Calculated properties

Crystal & Space group & Theory & Result \\
\hline
Au$_5$ZnSn & No. 123 & r²SCAN & Re ε$_r$ at 633 nm wavelength -21; ε$_2$ at 633 nm 15 \\
Pd$_5$Ga$_2$Al & No. 55 & r²SCAN & 3p orbital population per Al atom (occupied states) 2.1; barycentre of the filled part of the Al 3p band referenced to the Fermi energy -4.15 eV \\
YBiTe & No. 139 & r2SCAN+rVV10 & Re ε$_r$ at 633 nm wavelength 6.9; ε$_2$ at 633 nm 6.1 \\
C$_{14}$H$_{18}$CuMo$_4$N$_{10}$O$_{13}$ & No. 2 & r2SCAN+rVV10 shifted to the HSE06 gap & long-wavelength refractive index 1.90; electronic contribution to the dielectric constant 3.63; RI at 589 nm 1.95; optical anisotropy Δn in the long-wavelength limit 0.155; birefringence at a wavelength of 589 nm 0.164; ν$_d$ 26 \\
Pb$_2$TiVO$_6$ & No. 107 & r2SCAN+U & largest sphere-integrated spin magnetic moment 0.71 μ_B \\
Y8CP3Se3 & R-3m & r²SCAN & volume-normalized absorption cross section of a small nanosphere in water (400–700 nm) 12 μm²/μm³; volume-normalized absorption cross section of a small nanosphere in water (700–1350 nm) 18 μm²/μm³ \\
LiMg$_4$Ru$_2$H$_{13}$ & No. 194 & r2SCAN shifted to the HSE06 gap & direct absorption onset at α = 1 μm⁻¹ 4.94 eV; calculated excess of the optical onset over the energy gap 0.41 eV; direct absorption onset at α = 10 μm⁻¹ 5.57 eV; direct-transition absorption coefficient α(589 nm) 0.00 per μm; photovoltaic efficiency limit of a 0.5 μm film from direct optical transitions 0.0 % \\
Li$_{13}$In$_3$ & No. 227 & r²SCAN & average volume per atom 18.3 Å³ per atom \\
Ca$_3$Au$_2$In & No. 123 & r²SCAN & average Ca Bader charge 1.36 e; average Au Bader charge -1.44 e; average In Bader charge -1.21 e \\
Ba$_2$Cu(AsO$_4$)$_2$ & No. 2 & r²SCAN & As–O nearest-neighbor distance 1.68 angstrom; Cu–O nearest-neighbor distance 1.93 angstrom; Ba–O nearest-neighbor distance 2.73 angstrom \\
Y$_8$Pd$_2$Ag & No. 12 & r²SCAN & spontaneous magnetization 0.019 T; P(E$_F$) -7 % \\
Cu$_{12}$Zn$_3$Ga & No. 123 & r²SCAN & first-neighbor distance r(Cu–Cu) 2.56 angstrom; Cu–Zn nearest-neighbor distance 2.56 angstrom; Cu–Ga nearest-neighbor distance 2.57 angstrom \\
Ca2RuPdSn4 & Amm2 & r²SCAN & magnitude of the Pd quadrupole coupling constant 53.8 MHz; highest NQR transition frequency for Pd 14.9 MHz \\
Au$_6$Zn$_2$In & No. 12 & r²SCAN & imaginary part of the interband dielectric function at 3 eV 8.5; imaginary part of the interband dielectric function at 5 eV 4.2 \\
Ga2V4O9 & C2/c & r2SCAN+U & ⟨V$_{Bader}$⟩(Ga) 7.1 Å³; ⟨V$_{Bader}$⟩(V) 7.9 Å³; ⟨V$_{Bader}$⟩(O) 11.6 Å³ \\
BiCuNiSe$_3$ & No. 19 & r²SCAN & effective mass of holes in the b direction 0.68 m_0; m$_h$* along c 1.3 m_0; effective mass of holes in the a direction 1.9 m_0 \\